DFT results

With r²SCAN, we obtain for Mo2As2O in No. 166 (+1.5% uniaxial strain parallel to [0001]) a density of states within about 0.2 eV of the Fermi level of 0.691 states/eV per atom, an energy relative to the unstrained cell of 2.420 meV/atom and a uniaxial stress, positive in tension of 2.567 GPa. With PW91, we obtain for WP in P-6m2 a density of states within about 0.2 eV of the Fermi level of 0.399 states/eV per atom and a mean Fermi velocity of 6.548 10⁵ m/s. With r²SCAN, we obtain for Ti2NbVN4 in Pmmm a density of states within about 0.2 eV of the Fermi level of 0.552 states/eV per atom. With GGA-PBEsol, we obtain for TiWNi4 in C2/m (+2% biaxial strain in the (010) plane) a density of states within about 0.2 eV of the Fermi level of 0.712 states/eV per atom. Calculations on TiSiP2I2 in No. 6 with r²SCAN yield a density of states within about 0.2 eV of the Fermi level of 0.239 states/eV per atom. Calculations on orthorhombic NiSi in No. 62 (biaxially strained by -3% in the (001) plane, cell otherwise fixed) with DFT-LDA yield a density of states within about 0.2 eV of the Fermi level of 0.255 states/eV per atom and a mean in-plane stress, positive in tension of -17.18 GPa. With GGA-PBE, we obtain for HfNb4N5 in Immm (at 15 GPa) a density of states within about 0.2 eV of the Fermi level of 0.334 states/eV per atom. With DFT-LDA, we obtain for rocksalt SiC a density of states within about 0.2 eV of the Fermi level of 0.141 states/eV per atom and an energy relative to the Pmma structure of 224.8 meV/atom. With GGA-PBEsol, we obtain for TaW2 in Fmmm a density of states within about 0.2 eV of the Fermi level of 0.437 states/eV per atom and a mean Fermi velocity of 7.795 10⁵ m/s. Calculations on Fe2Mn in No. 139 (-1.5% uniaxial strain parallel to [110]) with GGA-PBEsol (remark: doubtful) yield a density of states within about 0.2 eV of the Fermi level of 1.124 states/eV per atom, a mean Fermi velocity of 3.233 10⁵ m/s, a spin polarisation near the Fermi level of -10.45 %, a largest spin moment on one atom of 1.520 μB, an energy relative to the unstrained cell of 1.094 meV/atom and a uniaxial stress, positive in tension of -2.648 GPa. Calculations on TiPtSiGe in Pmc21 (+4.5% biaxial strain in the (001) plane) with GGA-PBEsol (remark: doubtful: it relaxed to a cell whose proportions differ from the given one's by over 8%) yield a density of states within about 0.2 eV of the Fermi level of 0.652 states/eV per atom, an energy relative to the unstrained cell of 26.36 meV/atom and a mean in-plane stress, positive in tension of 5.410 GPa. Calculations on ordered Hf1.5Zr1.5C2 in No. 156 with GGA-PBE yield a density of states within about 0.2 eV of the Fermi level of 0.219 states/eV per atom. Experimentally, FePd (P4/mmm) has an ordered moment of 2.9 μB (for Fe, neutron diffraction). Calculations on FePd in No. 187 with PBE+D2 yield a density of states within about 0.2 eV of the Fermi level of 0.929 states/eV per atom, a mean Fermi velocity of 3.353 10⁵ m/s, a spin polarisation near the Fermi level of -71.12 % and a largest spin moment on one atom of 2.906 μB. With GGA-PBEsol, we obtain for NiSbTe4 in P2/m (-1.6% biaxial strain in the (010) plane) a density of states within about 0.2 eV of the Fermi level of 0.598 states/eV per atom. With LAK, we obtain for Ru3Ir in No. 25 a density of states within about 0.2 eV of the Fermi level of 0.849 states/eV per atom. With GGA-PBEsol, we obtain for ordered Cd0.1Zn0.9 in No. 38 ((001) in-plane biaxial strain of -1.5%) (remark: doubtful: the k-mesh, or the interpolation on it, may be too coarse) a density of states within about 0.2 eV of the Fermi level of 0.221 states/eV per atom. Calculations on CrB-type VB with WC yield a density of states within about 0.2 eV of the Fermi level of 0.305 states/eV per atom and a mean Fermi velocity of 3.904 10⁵ m/s. With GGA-PBEsol, we obtain for Sc6CoTe2 in No. 189 (-1.5% uniaxial strain parallel to [0001]) a density of states within about 0.2 eV of the Fermi level of 1.237 states/eV per atom, an energy relative to the unstrained cell of 1.518 meV/atom and a uniaxial stress, positive in tension of -1.553 GPa. With RPBE, we obtain for LaMnFeGe2 in No. 119 (+1.5% uniaxial strain parallel to [110]) (remark: doubtful) a density of states within about 0.2 eV of the Fermi level of 0.581 states/eV per atom, a spin polarisation near the Fermi level of 25.13 % and a largest spin moment on one atom of 3.060 μB. Calculations on Zr2TiPtSi4 in No. 6 (biaxially strained by +2% in the (100) plane, cell otherwise fixed) with GGA-PBE yield a density of states within about 0.2 eV of the Fermi level of 0.498 states/eV per atom, an energy relative to the unstrained cell of 10.98 meV/atom and a mean in-plane stress, positive in tension of 5.118 GPa. With GGA-PBE, we obtain for GeSi4C4Sn in P3m1 (remark: doubtful) a density of states within about 0.2 eV of the Fermi level of 0.183 states/eV per atom. With PBE+D3(BJ), we obtain for ordered GaSb0.75As0.25 in No. 215 (-2% uniaxial strain parallel to [001]) a density of states within about 0.2 eV of the Fermi level of 0.020 states/eV per atom. With WC, we obtain for a sheet of TaMoTe4 a density of states within about 0.2 eV of the Fermi level of 0.727 states/eV per atom. Calculations on ThRu3Si2 in No. 191 with SCAN yield a density of states within about 0.2 eV of the Fermi level of 0.619 states/eV per atom.